Computed values

When the (010) Pd4Cu3In2 surface (C2/m) (film thickness 4.0 Å) is calculated with HSE06 (remark: doubtful: it includes the strain energy of another functional's geometry), the γ_surf is 1.29 J/m2.